Simulation summary

formula & case & method & remark & avg. bond length of surface O (CN = 3) [Å] & mean net Bader charge of surface O coordinated to 3 metal atoms [e] & avg. bond length of surface O (CN = 4) [Å] & mean net Bader charge of surface O coordinated to 4 metal atoms [e] \\
\hline
a free-standing (111) film of 5 cation layers cut from monoclinic (P21/c) Hf0.5Zr0.5O2 & Hf and Zr in alternate planes, with 4 × (O replaced by 2 F) on each face per 49 Å² cell & r2SCAN+rVV10 & not checked against measurements & 2.06 & -1.27 & 2.22 & -1.35 \\